Computed values

| crystal | symmetry | system | theory | surface energy γ [J m⁻²] |
|---|---|---|---|---|
| MoAs2 | Cmc2_1, No. 36 | (010) surface plane, 11.7 Å film | DFT (PBEsol) | 1.20 |